Computed values

At the PBE0@PBE level, a 2D sheet of zirconium sulfide (ZrS₂) (+1.5% uniaxial strain along a shortest lattice vector) shows a calculated Eg of 2.89 eV. At the PET-OMat-S (machine-learned potential) level, TiSiC2 (space group R3m) shows a C44 of 32.03 GPa, a ν (Hill average) of 0.325, a polycrystalline longitudinal elastic wave velocity vl of 8.698 km s⁻¹, a polycrystalline transverse sound velocity of 4.431 km s⁻¹ and an elastic Debye temperature θD of 647.0 K. At the SCAN level, lithium tantalum niobium oxide (Li₂TaNbO₆) (space group R3̄) shows a calculated Eg of 3.18 eV. At the EAM (force field) level, Fe₂CoPd₂Ni intermetallic (space group Amm2) (+3% uniaxial strain along [010]) shows a strain energy of 3.055 meV per atom and a longitudinal stress in uniaxial tension (+) or compression (−) of 2.706 GPa. According to PBEsol, magnesium palladium arsenide (Mg₃Pd₃As₄) (space group R3m) (on the lattice of Mg3Ni3As4) has a calculated Eg of 0.00 eV. When TiAl (P4/mmm) is measured, the formation enthalpy is -75 kJ/mol (298 K). According to LDA, TiAl intermetallic (space group R3̄m) has a formation enthalpy of -0.21 eV atom⁻¹. According to HSE03, La2YAlO6 (space group Pm) has a calculated Eg of 4.36 eV. According to PET-MAD-S 1.6 (machine-learned potential), Ga6AsSb5 (space group Cm) (+0.75% shear strain between [001] and [010]) has a strain energy of 0.075 meV per atom and a shearing stress of 0.139 GPa. According to LDA, MnFePtNi (space group Cmmm) (at 1.5 GPa) has a cell length a of 7.141 Å, a unit cell dimension b of 10.05 Å, a lattice parameter c of 2.563 Å, a ρ of 13.17 g/cm^3 and a mean distance to the closest neighbouring atom of 2.353 Å. According to PBEsol, LaZn intermetallic (space group Pm3̄m) has a C44 of 39.79 GPa, a ν (Hill average) of 0.281, a polycrystalline longitudinal elastic wave velocity vl of 3.642 km s⁻¹, a polycrystalline transverse sound velocity of 2.008 km s⁻¹ and an elastic Debye temperature θD of 227.6 K. According to PET-OMAD-S (machine-learned potential), La₂SnN₂S₂ (space group P6̄m2) has a formation enthalpy of -0.83 eV atom⁻¹. Experimentally, unstrained TiOsP (C22 (Fe2P type), P-62m) has a band gap of 0 eV (a metal, no gap). At the r2SCAN level, titanium osmium phosphide (TiOsP) (space group P6̄2m) (-2% biaxial strain in the (10-10) plane) shows a calculated Eg of 0.00 eV. At the PBEsol level, Ca₂Au₂Pb intermetallic (space group P4/mbm) (-1% uniaxial strain along [110]) shows a calculated Eg of 0.00 eV. According to GLLB-SC, Si₂GeO₆ (space group C2) (-0.75% uniaxial strain along [100]) has a CBM effective mass of 0.59 m_0. According to GFN1-xTB (tight binding), CuPt-type InAlP₂ has an atomic volume of 23.8 Å3/atom. At the r2SCAN level, vanadium tantalum silicide (VTaSi₂) (space group Pmmm) shows a density of states N(E) averaged over approximately EF ± 0.2 eV of 0.541 states/eV per atom. As measured, Si3N4 (Fd-3m) has a band gap of 4.8 eV (c (cubic)). According to HSE06@PBE, γ-Si3N4 (space group Fd-3m) has a calculated Eg of 4.67 eV. At the PBEsol level, scandium aluminum nitride (ScAl₅N₆) (space group P3m1) (on the lattice of GaAl5N6) shows a mean distance to the closest neighbouring atom of 1.879 Å and an average of the 4 shortest interatomic distances from the Sc site of 2.010 Å. According to PBE, NiIn₂ intermetallic (space group I4/mmm) has a ρ of 8.132 g/cm^3, a mean distance to the closest neighbouring atom of 2.760 Å, a cell length a of 3.146 Å, a lattice parameter c of 11.90 Å and an average of the 12 shortest interatomic distances from the Ni site of 2.888 Å. According to vdW-DF, anatase HfO₂ (+1% biaxial strain in the (001) plane) has a harmonic average of the effective mass of holes over crystal directions of 1.808 m_0, a strain energy of 2.607 meV per atom and a ⟨σ∥⟩ (tension positive) of 2.814 GPa. According to LDA, titanium vanadium silicide (TiV₂Si₆) (space group C222) has a formation enthalpy of -0.62 eV atom⁻¹. According to PBE, Cs2Ge2Cl3Br3 (space group P-4m2) (at 1.5 GPa) has a volumetric strain of -5.177 %. At the PBEsol level, LiBiF6 (space group R-3) (remark: without LO-TO splitting) shows a maximum zone-center phonon frequency (no LO-TO splitting) of 540 cm⁻¹. At the optB88-vdW level, sodium antimonide (NaSb) (space group P4/mmm) (on the lattice of NaBi) shows a minimum optical phonon frequency ω_min at the Γ point (imaginary modes negative) of 101.4 cm⁻¹. At the PBE level, a 2D sheet of HfSnSe₂Te₂ (+1.5% biaxial strain in its plane) shows a mean distance to the closest neighbouring atom of 2.765 Å, a height difference Δz between the highest and lowest atoms of 3.362 Å, a shortest Sn nearest-neighbour distance of 2.799 Å and a distance from Sn to its farthest first-shell neighbor of 3.040 Å. According to MEAM (force field), wurtzite AlN (space group P63mc) (+2% uniaxial strain along [0001]) has a strain energy of 3.196 meV per atom and a longitudinal stress in uniaxial tension (+) or compression (−) of 5.018 GPa. According to PBE, Nb₄SiCN₂ (space group C2/m) (+4.5% biaxial strain in the (001) plane, other dimensions held) has a mean distance to the closest neighbouring atom of 2.222 Å, a shortest C nearest-neighbour distance of 2.104 Å and a distance from C to its farthest first-shell neighbor of 2.339 Å. At the PBEsol level, monoclinic CoSb2 (space group P21/c) (+3% biaxial strain in the (001) plane, other dimensions held) shows a density of states N(E) averaged over approximately EF ± 0.4 eV of 0.339 states/eV per atom, a strain energy of 29.30 meV per atom and a ⟨σ∥⟩ (tension positive) of 7.474 GPa. According to r²SCAN+D3(BJ), CdAlS₂Cl (space group P2/m) has a CBM effective mass of 0.29 m_0. At the GLLB-SC level, AlSiGeTaO₈ (space group I4̄m2) shows a CBM effective mass of 1.24 m_0. At the PBE+D3(BJ) level, NbWS3Te (space group P3m1) (-1.6% biaxial strain in the (0001) plane) shows a cell length a of 3.259 Å, a lattice parameter c of 12.31 Å, a ρ of 7.340 g/cm^3, a mean distance to the closest neighbouring atom of 2.480 Å, a shortest Te nearest-neighbour distance of 2.716 Å and a distance from Te to its farthest first-shell neighbor of 2.716 Å. According to PBEsol, ruthenium vanadium niobium oxide (RuV₂NbO₈) (space group Cm) (+2.25% uniaxial strain along [001], other dimensions held) has a net magnetization of 0.09 μB per atom.